DFT results

We ran r²SCAN on K3As5O9 (P31m) and found that its theoretical band gap Eg is 3.52 eV.
We ran PBE on Fe6Co6PtNi (P4mm) (uniaxially strained by -1.5% along [100]) and found that its cell length c is 20.44 Å, its crystal density is 9.508 g/cm³, its average nearest-neighbor distance ⟨dNN⟩ is 2.453 Å, its shortest center-to-vertex distance in the Fe coordination polyhedron is 2.406 Å, its longest Fe bond length in the first coordination shell is 2.482 Å and its average lateral strain is 0.592 %.
We ran CHGNet 0.3.0 (machine-learned potential) on GeSi3C3Sn (P3m1) (+0.75% biaxial strain parallel to (10-10)) and found that its E_strain is 1.117 meV/atom and its average in-plane normal stress (+ tensile, − compressive) is 1.553 GPa.
We ran GW (G₀W₀@PBE) on SnSi3C4 (P-43m) and found that its theoretical band gap Eg is 2.46 eV.
When AgCu5Pb2 (Amm2) is calculated with SevenNet-l3i5 (machine-learned potential), the E_form is 0.18 eV/atom.
We ran HSE06 on HfZrSe4 (P-3m1) and found that its theoretical smallest direct gap is 1.709 eV.
When In2AsSb (R3m) (uniaxially strained by -1% along [1-100]) is calculated with MACE-MPA-0 (machine-learned potential), the V/N is 32.8 Å³ per atom.
We ran optB88-vdW on MoAsI (P-6m2) and found that its average DOS within approximately ±0.2 eV of the Fermi level is 1.002 states/eV per atom.
When Li2TaNbO6 (Fm-3m) is calculated with PBE (remark: doubtful), the CBM effective mass is 0.41 m₀.
When Pb2TiVSe6 (Pmm2) is calculated with LDA, the V/N is 24.7 Å³ per atom.
We ran PBEsol on Mg2HgZnSe4 (P4mm) and found that its minimum optical phonon frequency ω_min at the Γ point (imaginary modes negative) is -44.88 cm-1.
When SnGeO2 (Pmn21) is calculated with LDA (remark: doubtful: it includes the strain energy of another functional's geometry), the E_form is -1.35 eV/atom.